Computed values

When InAl$_2$B$_3$N$_6$ in Cm is calculated with PBEsol, the AlBN$_2$–InBN$_2$ mixing energy (Cm endmembers as reference) is 2.998 meV atom⁻¹.